Computed values

compound & space group & case & theory & remark & highest-frequency Γ mode without LO–TO splitting [1/cm] \\
\hline
Cd2Zn2S3Te & R3m & -3% biaxial strain in the (0001) plane, other dimensions held & DFT-PBEsol & without LO-TO splitting & 347 \\
Cu3Au-type Pt3Zn & - & - & DFT-PBEsol & without LO-TO splitting & 199 \\